Calculated properties

[HSE12] Mo5Ta2Ti (I4/mmm, no. 139), +1.6% uniaxial strain along [110]: theoretical energy band gap = 0.0 eV
[r²SCAN] GaHgN3O6 (R3, no. 146): m_e* = 0.50 m_0
[HSE] AlAg2 (Pmmn, no. 59), -1% biaxial strain in the (001) plane: density of states N(E) averaged over approximately E_F ± 0.2 eV = 0.287 states/eV per atom
[r²SCAN] galena (PbS), +0.5% biaxial strain in the (110) plane: min. optical phonon freq. at Γ (imag. as negative) = 30.25 cm^-1